Simulation summary

According to r²SCAN+rVV10, SrCuThSe4 in P21/m has a principal component of the electric field gradient at the strontium site of 2.01 ×10²¹ V/m², a η of the EFG at Sr of 0.25, a magnitude of e²qQ/h at the Sr site of 14.8 MHz, a max. NQR freq. (Sr) of 2.45 MHz, a principal component of the electric field gradient at the copper site of -3.86 ×10²¹ V/m² and a η of the EFG at Cu of 0.95.

At the DFT (r2SCAN) level, Sr2Zn4Ga3Si in P-4m2 shows a principal component of the electric field gradient at the strontium site of 2.19 ×10²¹ V/m², a η of the EFG at Sr of 0.53, a magnitude of e²qQ/h at the Sr site of 16.1 MHz, a max. NQR freq. (Sr) of 2.62 MHz, a principal component of the electric field gradient at the silicon site of -3.37 ×10²¹ V/m² and a η of the EFG at Si of 0.00.